formula  space group  method  remark  mean density of states in a window of roughly ±0.4 eV centred on E_F [states/eV per atom]  spin polarization near the Fermi level [%]  largest on-site spin moment [Bohr magnetons]  formation energy referenced to the R-3m phases of Ti4Co3Pt and Ti4Co3Pd [meV atom⁻¹]
Ti-Co-Pd-Pt compound Ti8Co6PdPt  P2/m  GGA-PBEsol  doubtful  1.206  2.51  0.746  0.922